r2SCAN+rVV10 gives amorphous B–Na–Si–O (16.5 at.% B, 14.8 at.% Na, 12.2 at.% Si and 56.5 at.% O) (remark: a learned potential made the glass) a mean bond length of 1.892 Å and a formation energy of -2.59 eV/atom. r2SCAN+rVV10 gives amorphous Si50K30B14Na6 oxide (remark: a learned potential made the glass) a mean bond length of 2.173 Å and a formation energy of -2.71 eV/atom.